Relaxed structures from a DFT study of the Zn vacancy at the threading screw (c-type) dislocation in ZnO (P63mc)

They can include metastable forms and reference structures, such as a clean host or a free molecule. Learned potentials proposed many of the starting structures, and made any amorphous part.

The defect in the dipole's cell (O336Zn335, charge -1, net moment 1 μB), relaxed in r2SCAN:
671
Lattice="17.7143 -19.567 2.6031 20.9673 19.567 -2.603 0 0 10.4225" pbc="T T T"
O 27.647 12.115 -1.474
O 18.04 12.119 -1.408
O 16.452 14.894 -1.424
O 21.226 12.134 -1.264
O 24.442 12.126 -1.287
O 19.607 14.971 -1.169
Zn 14.758 10.254 -1.072
O 22.83 14.953 -1.098
Zn 16.397 7.49 -0.852
Zn 27.7 10.229 -0.899
Zn 16.371 13.023 -0.878
Zn 26.101 7.418 -0.767
Zn 18 10.258 -0.795
O 21.204 17.771 -0.841
Zn 19.613 7.45 -0.664
Zn 24.467 10.24 -0.707
Zn 21.225 10.255 -0.674
Zn 26.084 13.038 -0.693
Zn 19.594 13.072 -0.654
Zn 17.997 4.659 -0.572
Zn 22.858 7.444 -0.635
Zn 22.837 13.048 -0.591
Zn 17.946 15.874 -0.574
Zn 24.505 4.633 -0.53
Zn 21.243 4.658 -0.473
Zn 21.201 15.846 -0.408
Zn 19.637 1.882 -0.228
Zn 22.888 1.871 -0.224
O 5.119 4.651 -0.101
O 32.281 1.883 0.017
Zn 1.854 0.899 0.099
Zn 5.1 0.889 0.106
Zn 37.277 0.892 0.134
O 8.298 4.772 0.096
Zn 14.607 -0.888 0.199
Zn 27.715 -0.901 0.18
Zn 8.303 0.846 0.205
Zn 33.937 0.891 0.224
O 9.763 2.123 0.188
O 34.013 4.646 0.234
O 9.99 7.457 0.423
Zn 16.351 -3.664 0.53
Zn 26.075 -3.668 0.526
Zn 6.719 3.666 0.511
O 31.006 -4.659 0.64
O 11.455 -4.646 0.635
O 11.645 4.645 0.614
O 11.598 10.258 0.558
O 30.81 4.634 0.726
Zn 30.899 -1.45 0.775
Zn 11.536 1.542 0.769
O 13.215 7.467 0.79
Zn 27.626 -6.546 0.919
Zn 29.203 -3.89 0.93
Zn 13.133 -3.591 0.873
Zn 9.825 3.923 0.936
Zn 8.278 6.581 0.862
O 29.242 7.44 0.93
O 14.813 10.277 0.91
O 32.793 -1.958 1.033
Zn 32.482 3.551 0.962
O 8.276 -4.618 1.107
O 13.443 1.994 1.097
O 14.836 4.698 1.147
O 16.429 7.474 1.128
O 27.632 10.239 1.08
O 16.399 13.126 1.1
O 9.953 -1.716 1.215
O 27.64 4.601 1.181
Zn 11.539 6.53 1.223
O 26.038 7.43 1.211
O 18.02 10.294 1.184
Zn 11.563 -6.504 1.258
Zn 30.878 -6.504 1.303
O 29.31 1.696 1.29
O 19.615 7.447 1.316
O 22.83 7.445 1.346
O 21.221 10.276 1.307
O 24.432 10.268 1.273
O 19.611 13.114 1.327
O 26.035 13.087 1.29
Zn 9.95 -9.336 1.398
O 5.091 -4.619 1.416
O 17.998 4.614 1.409
Zn 30.919 6.476 1.361
Zn 13.141 9.347 1.381
O 22.823 13.089 1.388
O 17.984 15.939 1.408
Zn 9.969 -3.695 1.524
O 21.22 4.622 1.509
O 24.447 4.616 1.454
Zn 14.741 12.153 1.532
Zn 8.346 -6.52 1.629
O 6.701 -1.814 1.594
O 26.057 1.809 1.634
Zn 29.332 3.667 1.6
Zn 29.303 9.299 1.553
O 21.205 15.9 1.571
Zn 32.483 -3.762 1.664
O 3.481 -1.809 1.748
O 35.675 -1.751 1.676
O 16.358 1.772 1.675
Zn 13.149 3.831 1.666
Zn 27.702 6.491 1.723
Zn 14.757 6.593 1.66
Zn 16.368 9.36 1.703
O 19.598 1.808 1.755
O 22.839 1.811 1.76
Zn 26.063 9.299 1.815
Zn 27.66 12.074 1.764
Zn 17.959 12.164 1.828
Zn 16.289 14.993 1.787
Zn 17.976 6.526 1.909
Zn 19.591 9.336 1.894
Zn 22.83 9.327 1.935
Zn 24.443 12.12 1.944
Zn 6.748 -3.747 2.017
Zn 16.34 3.727 2.005
Zn 21.217 6.53 2.016
Zn 24.46 6.518 1.962
Zn 21.194 12.137 1.966
O 17.932 -0.991 2.094
O 21.209 -0.98 2.078
O 24.477 -0.986 2.101
O 1.858 0.984 2.084
O 5.125 0.983 2.095
O 37.264 1.002 2.119
Zn 26.103 3.734 2.067
Zn 22.809 14.917 2.132
Zn 19.544 14.951 2.065
Zn 3.49 -3.735 2.179
O 14.568 -1.048 2.235
O 27.714 -1.027 2.185
O 8.35 1.01 2.207
Zn 19.593 3.737 2.185
Zn 22.846 3.734 2.198
Zn 8.248 -0.926 2.293
Zn 33.94 -0.947 2.309
Zn 11.05 -0.643 2.278
Zn 30.399 0.61 2.348
Zn 27.622 0.917 2.315
Zn 14.639 0.96 2.298
O 33.886 1.07 2.267
O 19.578 -14.915 2.446
O 19.58 -3.753 2.37
O 22.837 -3.752 2.38
Zn 21.164 17.701 2.388
O 16.312 -14.914 2.538
O 16.325 -3.754 2.51
O 26.091 -3.76 2.516
Zn 5.104 -0.959 2.451
Zn 1.856 -0.949 2.492
Zn 37.276 -0.943 2.478
Zn 17.97 0.949 2.463
Zn 21.222 0.951 2.491
Zn 24.468 0.954 2.469
O 6.747 3.756 2.502
O 17.956 -12.133 2.64
O 21.204 -12.12 2.608
O 19.583 -9.326 2.646
O 17.963 -6.531 2.618
O 21.204 -6.527 2.556
O 24.456 -6.535 2.647
O 24.421 -12.081 2.726
O 22.817 -9.308 2.674
O 30.905 -1.164 2.713
O 11.541 1.119 2.713
O 14.707 -12.123 2.829
O 16.345 -9.343 2.766
O 14.724 -6.573 2.829
Zn 19.58 -1.828 2.802
Zn 22.842 -1.825 2.813
Zn 3.483 1.826 2.812
O 8.348 6.568 2.84
O 26.071 -9.336 2.857
O 27.679 -6.567 2.896
O 29.292 -3.875 2.882
O 13.08 -3.798 2.863
Zn 16.302 -1.807 2.862
Zn 26.076 -1.823 2.923
Zn 6.708 1.825 2.925
Zn 35.617 1.801 2.888
O 9.949 3.85 2.889
Zn 17.956 -15.887 3.017
Zn 21.196 -15.89 3.001
O 13.099 -9.322 3.032
O 32.413 3.743 2.958
O 9.991 9.319 3.016
O 11.468 -12.12 3.143
Zn 17.98 -4.623 3.127
Zn 21.209 -4.621 3.063
Zn 24.44 -4.622 3.137
Zn 5.093 4.633 3.12
Zn 14.721 -15.903 3.182
Zn 19.588 -13.088 3.191
Zn 22.806 -13.084 3.237
Zn 19.598 -7.444 3.233
O 11.489 -6.51 3.24
Zn 29.17 -1.941 3.222
Zn 9.814 1.921 3.232
O 11.602 6.496 3.207
Zn 16.359 -13.094 3.297
Zn 17.989 -10.28 3.31
Zn 21.201 -10.262 3.27
Zn 22.812 -7.425 3.255
O 30.931 -6.496 3.284
Zn 14.778 -4.675 3.329
O 30.847 6.495 3.343
Zn 24.401 -10.229 3.387
O 9.881 -9.316 3.377
Zn 16.392 -7.467 3.36
Zn 26.017 -7.453 3.434
Zn 27.601 -4.67 3.43
Zn 13.195 -1.935 3.422
Zn 34.108 4.632 3.412
Zn 8.25 4.684 3.401
O 13.209 9.294 3.361
Zn 13.137 -13.097 3.549
Zn 14.764 -10.273 3.499
O 9.764 -3.839 3.495
Zn 32.5 1.872 3.527
O 29.245 9.302 3.535
O 14.82 12.112 3.508
Zn 27.644 -10.233 3.64
O 8.248 -6.552 3.611
O 32.481 -3.563 3.636
O 13.144 3.588 3.636
O 29.148 3.782 3.577
O 14.792 6.462 3.635
Zn 9.926 7.454 3.64
Zn 13.166 -7.457 3.659
Zn 29.253 -7.421 3.736
O 27.618 6.522 3.706
O 16.412 9.292 3.68
O 27.626 12.103 3.744
Zn 11.551 -10.276 3.81
Zn 11.543 -4.626 3.831
O 26.022 9.311 3.796
Zn 11.544 10.27 3.792
O 18.01 12.132 3.805
O 16.403 14.966 3.76
Zn 30.827 -4.614 3.891
Zn 11.476 4.644 3.867
Zn 30.907 4.606 3.928
O 18.004 6.47 3.888
O 24.424 6.481 3.944
O 19.614 9.303 3.873
O 22.822 9.311 3.916
O 21.213 12.139 3.948
O 24.43 12.141 3.924
Zn 9.948 -7.463 4.027
O 6.673 -3.652 4.008
O 11.344 -1.382 3.987
O 16.377 3.649 3.983
O 21.216 6.488 3.995
Zn 13.125 7.449 4.037
O 19.586 14.972 4.049
O 30.7 1.188 4.112
O 26.031 3.655 4.055
Zn 14.751 10.259 4.141
O 22.821 14.962 4.114
O 3.457 -3.675 4.16
O 19.597 3.68 4.164
O 22.816 3.679 4.178
Zn 29.311 7.43 4.151
O 8.173 -0.797 4.274
O 33.979 -0.805 4.295
O 14.621 0.842 4.299
O 27.547 0.813 4.295
Zn 14.693 4.617 4.34
Zn 27.686 10.22 4.321
Zn 16.347 13.09 4.306
Zn 8.266 -4.767 4.387
Zn 9.552 -2.146 4.367
O 5.049 -0.88 4.432
O 17.944 0.892 4.441
O 24.41 0.882 4.449
Zn 12.784 1.73 4.354
Zn 16.353 7.444 4.355
Zn 17.973 10.263 4.408
O 21.186 17.774 4.371
Zn 32.132 -1.71 4.468
O 1.836 -0.89 4.473
O 37.272 -0.879 4.455
O 21.194 0.896 4.47
Zn 29.003 2.092 4.483
Zn 27.655 4.716 4.457
Zn 19.586 7.452 4.543
Zn 26.059 7.459 4.452
Zn 21.206 10.259 4.538
Zn 24.447 10.259 4.506
Zn 26.074 13.051 4.52
Zn 5.089 -4.657 4.641
Zn 17.946 4.646 4.641
Zn 22.832 7.454 4.578
Zn 19.576 13.07 4.556
Zn 22.823 13.056 4.621
Zn 17.919 15.877 4.644
Zn 21.206 4.662 4.738
Zn 24.453 4.652 4.682
O 19.603 -1.873 4.785
O 22.864 -1.874 4.796
Zn 35.565 -1.834 4.846
O 3.518 1.876 4.794
Zn 16.252 1.859 4.805
Zn 21.187 15.849 4.799
Zn 6.663 -1.875 4.915
O 16.356 -1.874 4.852
O 26.148 -1.861 4.906
O 6.811 1.863 4.91
Zn 26.037 1.869 4.939
O 35.696 1.894 4.877
O 17.953 -15.806 4.998
O 21.21 -15.815 4.982
O 21.229 -4.646 5.044
Zn 3.449 -1.88 4.986
Zn 19.565 1.879 4.975
Zn 22.816 1.88 4.996
O 17.971 -4.649 5.108
O 24.498 -4.643 5.121
O 29.422 -1.908 5.132
O 5.15 4.647 5.104
O 14.696 -15.808 5.161
O 19.595 -13.035 5.17
O 22.835 -13.027 5.219
O 19.6 -7.441 5.213
O 22.85 -7.427 5.235
O 10.135 1.886 5.163
O 16.342 -13.037 5.277
O 17.985 -10.258 5.289
O 21.22 -10.233 5.25
O 16.381 -7.489 5.339
O 14.792 -4.771 5.31
Zn 17.989 -0.887 5.315
Zn 21.234 -0.898 5.306
Zn 24.494 -0.893 5.335
Zn 1.879 0.901 5.312
Zn 5.141 0.892 5.323
Zn 37.318 0.894 5.337
Zn 17.937 -17.736 5.423
O 24.456 -10.22 5.366
O 26.096 -7.446 5.412
O 27.751 -4.656 5.4
O 13.326 -2.121 5.399
Zn 27.825 -0.871 5.418
Zn 14.785 -0.844 5.414
Zn 8.484 0.888 5.411
O 8.405 4.656 5.372
O 34.091 4.727 5.394
O 13.1 -13.024 5.527
O 14.728 -10.243 5.479
Zn 34.141 0.853 5.456
O 32.596 2.025 5.502
O 13.1 -7.458 5.644
Zn 19.609 -3.676 5.603
Zn 22.852 -3.678 5.611
O 10.005 7.452 5.621
Zn 19.583 -14.942 5.677
O 29.34 -7.456 5.717
Zn 16.371 -3.664 5.722
Zn 6.739 3.665 5.742
Zn 16.347 -14.953 5.775
Zn 21.201 -12.116 5.84
O 11.493 -10.262 5.792
Zn 17.997 -6.483 5.844
Zn 21.218 -6.475 5.791
O 11.444 -4.643 5.83
Zn 26.095 -3.651 5.754
O 11.634 4.646 5.841
O 11.601 10.262 5.772
Zn 17.986 -12.142 5.873
Zn 19.601 -9.3 5.877
Zn 22.814 -9.279 5.911
Zn 24.452 -6.466 5.883
O 30.974 -4.649 5.864
O 30.793 4.649 5.916
Zn 24.399 -12.09 5.974
Zn 16.397 -9.342 6
O 9.876 -7.463 6.011
Zn 11.551 -1.541 5.98
O 13.203 7.45 6.014
Zn 14.768 -12.133 6.051
Zn 26.044 -9.294 6.091
Zn 14.812 -6.58 6.078
Zn 27.673 -6.476 6.124
Zn 13.265 -3.921 6.149
Zn 29.313 -3.567 6.098
Zn 30.943 1.097 6.149
Zn 9.956 3.592 6.082
Zn 8.333 6.502 6.058
O 29.236 7.464 6.133
O 14.81 10.269 6.12
Zn 32.569 3.812 6.226
Zn 13.162 -9.333 6.262
O 9.644 -1.992 6.311
O 14.813 4.617 6.313
O 16.412 7.448 6.332
O 27.647 10.279 6.301
O 16.429 13.078 6.29
Zn 11.557 -12.144 6.384
Zn 11.552 -6.526 6.442
O 8.251 -4.694 6.364
O 32.428 -1.698 6.424
O 13.136 1.716 6.426
O 29.099 1.902 6.414
O 27.648 4.652 6.434
O 26.037 7.455 6.431
O 18.022 10.266 6.387
Zn 30.863 -6.474 6.527
Zn 11.525 6.504 6.46
O 19.619 7.441 6.525
O 21.227 10.272 6.518
O 24.437 10.277 6.486
O 19.623 13.102 6.537
O 26.053 13.102 6.5
Zn 9.952 -9.34 6.607
O 5.084 -4.605 6.623
O 17.999 4.62 6.625
Zn 30.909 6.501 6.561
O 22.836 7.444 6.559
Zn 13.142 9.334 6.589
O 22.836 13.089 6.6
O 18.018 15.94 6.634
Zn 32.427 -3.598 6.747
Zn 13.119 3.696 6.731
O 21.23 4.62 6.72
O 24.458 4.61 6.663
Zn 14.749 12.148 6.725
O 35.647 -1.763 6.836
O 16.387 1.815 6.803
Zn 14.744 6.52 6.832
Zn 29.309 9.321 6.768
O 21.235 15.897 6.779
Zn 8.332 -6.588 6.878
Zn 9.939 -3.828 6.881
O 6.725 -1.768 6.889
O 26.102 1.771 6.915
Zn 16.363 9.336 6.903
O 3.478 -1.8 6.969
O 19.609 1.813 6.959
O 22.855 1.806 6.978
Zn 29.345 3.75 6.955
Zn 27.701 6.54 6.965
Zn 26.076 9.33 7.032
Zn 17.981 12.129 7.035
Zn 16.375 14.906 7.021
Zn 17.975 6.532 7.118
Zn 19.599 9.327 7.104
Zn 22.839 9.327 7.147
Zn 6.744 -3.723 7.219
Zn 16.34 3.749 7.226
Zn 21.222 6.527 7.227
Zn 24.467 6.516 7.176
Zn 21.211 12.133 7.178
Zn 24.463 12.132 7.155
O 17.97 -0.981 7.304
O 21.239 -0.98 7.291
O 24.522 -0.995 7.32
O 1.883 0.985 7.295
O 5.157 0.995 7.308
O 37.305 0.999 7.322
Zn 26.116 3.715 7.27
Zn 19.582 14.938 7.271
Zn 22.84 14.918 7.342
O 17.971 -17.683 7.404
Zn 3.484 -3.729 7.397
O 14.742 -1.01 7.417
O 27.881 -1.028 7.44
Zn 33.931 -0.914 7.417
O 8.521 1.049 7.446
O 34.092 1.043 7.447
Zn 19.599 3.74 7.391
Zn 22.857 3.732 7.414
Zn 8.444 -0.958 7.511
Zn 12.035 0.643 7.488
Zn 14.838 0.928 7.502
O 22.86 -3.755 7.591
O 19.602 -3.749 7.585
Zn 27.822 0.956 7.574
Zn 21.223 17.697 7.596
O 19.597 -14.915 7.658
O 16.345 -3.753 7.713
O 26.121 -3.747 7.733
Zn 1.842 -0.948 7.702
Zn 5.108 -0.946 7.676
Zn 37.237 -0.947 7.676
Zn 24.491 0.944 7.691
Zn 17.983 0.961 7.66
Zn 21.231 0.952 7.702
O 6.763 3.755 7.721
O 16.332 -14.913 7.756
O 21.223 -12.125 7.82
O 17.976 -6.534 7.826
O 21.219 -6.532 7.77
O 17.971 -12.131 7.852
O 19.595 -9.329 7.858
O 22.838 -9.319 7.889
O 24.471 -6.526 7.861
O 11.55 -1.119 7.924
O 14.734 -12.094 8.031
O 24.465 -12.117 7.95
O 16.36 -9.335 7.979
Zn 19.612 -1.824 8.019
Zn 22.878 -1.828 8.021
Zn 3.509 1.831 8.019
O 8.363 6.572 8.034
O 26.086 -9.323 8.069
O 14.746 -6.564 8.056
O 27.716 -6.522 8.1
O 13.143 -3.849 8.102
O 29.391 -3.681 8.086
Zn 16.384 -1.822 8.134
Zn 26.181 -1.8 8.085
O 30.839 0.986 8.11
Zn 6.787 1.808 8.075
O 10.009 3.797 8.071
Zn 17.974 -15.887 8.231
Zn 21.217 -15.887 8.21
O 13.105 -9.314 8.242
Zn 35.708 1.806 8.181
O 32.471 3.783 8.179
O 9.988 9.317 8.227
Zn 18.002 -4.628 8.328
Zn 21.232 -4.624 8.273
Zn 5.109 4.624 8.341
Zn 14.736 -15.911 8.389
Zn 19.602 -13.087 8.403
O 11.48 -12.108 8.367
Zn 19.611 -7.446 8.443
O 11.49 -6.493 8.426
Zn 24.475 -4.611 8.354
Zn 13.277 -1.919 8.444
O 11.6 6.507 8.442
Zn 16.369 -13.09 8.504
Zn 22.825 -13.088 8.452
Zn 18 -10.28 8.524
Zn 21.215 -10.265 8.482
Zn 22.833 -7.43 8.465
O 30.928 -6.48 8.511
Zn 29.465 -1.735 8.49
Zn 32.567 1.807 8.486
Zn 8.311 4.675 8.538
O 30.848 6.47 8.543
Zn 24.43 -10.249 8.591
O 9.886 -9.291 8.589
Zn 16.413 -7.467 8.586
Zn 26.054 -7.426 8.628
Zn 14.842 -4.68 8.614
Zn 27.713 -4.592 8.561
Zn 9.892 1.935 8.634
O 13.21 9.308 8.57
Zn 14.776 -10.253 8.715
O 32.606 -3.707 8.747
O 13.325 3.837 8.702
Zn 34.157 4.628 8.679
O 29.251 9.285 8.747
O 14.836 12.103 8.706
Zn 13.176 -13.043 8.776
Zn 27.649 -10.244 8.848
O 14.843 6.548 8.814
Zn 13.167 -7.447 8.861
O 8.3 -6.46 8.854
O 9.947 -3.587 8.851
O 29.302 3.553 8.93
O 27.661 6.442 8.942
Zn 9.924 7.454 8.861
O 16.433 9.321 8.883
Zn 11.553 -10.257 9.025
Zn 29.257 -7.417 8.951
Zn 11.545 4.625 9.038
O 26.045 9.286 9.01
Zn 11.541 10.264 9
Zn 11.615 -4.64 9.083
Zn 30.876 -4.581 9.066
O 18.025 6.48 9.1
O 19.633 9.298 9.084
O 22.837 9.302 9.126
O 6.713 -3.647 9.198
O 11.743 1.38 9.197
O 26.072 3.638 9.249
O 16.417 3.652 9.216
Zn 30.973 4.59 9.173
O 21.237 6.483 9.206
O 24.447 6.467 9.155
Zn 13.142 7.459 9.228
Zn 9.967 -7.443 9.26
O 31.052 -0.926 9.273
O 3.49 -3.675 9.376
O 34.245 -0.728 9.449
O 19.633 3.678 9.371
O 22.852 3.676 9.393
Zn 29.326 7.412 9.375
Zn 32.732 -1.919 9.46
O 8.467 -0.84 9.512
O 14.915 0.797 9.483
Zn 6.736 -7.435 9.574
Zn 8.395 -4.613 9.556
Zn 10.302 -1.728 9.565
O 27.818 0.823 9.568
O 18.039 0.882 9.641
Zn 29.704 1.653 9.647
Zn 13.534 2.144 9.576
Zn 27.769 4.579 9.626
Zn 14.821 4.766 9.593
O 1.89 -0.892 9.683
O 5.143 -0.89 9.654
O 37.352 -0.869 9.656
O 21.253 0.894 9.681
O 24.502 0.886 9.669
Zn 5.139 -4.639 9.854
Zn 6.834 -1.856 10.018
O 19.577 -1.871 10.001
O 22.845 -1.875 10.003
O 3.487 1.875 10.002
O 16.281 -1.862 10.12
O 26.099 -1.888 10.074
Zn 35.689 -1.835 10.113
Zn 26.202 1.838 10.061
O 6.734 1.876 10.065
Zn 16.423 1.876 10.123
O 17.97 -15.807 10.212
O 21.222 -15.81 10.191
Zn 3.517 -1.873 10.186
O 35.62 1.878 10.167
O 24.469 -4.653 10.336
O 17.941 -4.643 10.312
O 21.209 -4.646 10.254
O 14.721 -15.811 10.374
O 19.593 -13.029 10.382
O 22.833 -13.036 10.431
O 19.582 -7.436 10.424
O 22.832 -7.433 10.444
O 12.958 -1.887 10.374
O 16.346 -13.026 10.484
O 17.969 -10.24 10.503
O 21.21 -10.235 10.461
O 27.663 -4.757 10.54
O 29.209 -2.132 10.535
Zn 17.951 -0.89 10.531
Zn 21.217 -0.9 10.516
Zn 24.474 -0.897 10.534
Zn 17.966 -17.738 10.64
O 24.443 -10.234 10.568
O 26.062 -7.481 10.608
O 16.34 -7.445 10.563
O 14.685 -4.654 10.585
O 14.723 -10.235 10.694
O 13.117 -13.031 10.753
O 13.084 -7.452 10.842
Zn 19.589 -3.677 10.812
Zn 22.834 -3.678 10.821
Zn 19.596 -14.937 10.887
O 29.331 -7.457 10.935
Zn 16.368 -14.941 10.977
O 11.491 -10.263 11.004
Zn 21.206 -6.476 10.999
Zn 17.986 -12.127 11.083
Zn 21.204 -12.117 11.051
Zn 19.595 -9.296 11.089
Zn 22.809 -9.285 11.117
Zn 17.982 -6.475 11.061
Zn 24.436 -6.477 11.086
Zn 24.407 -12.107 11.17
Zn 16.381 -9.31 11.211
O 9.886 -7.454 11.237
Zn 14.777 -12.122 11.272
Zn 26.027 -9.32 11.298
Zn 14.757 -6.5 11.275
Zn 13.157 -9.32 11.474
Zn 11.555 -12.151 11.584
O 17.94 -17.687 12.623
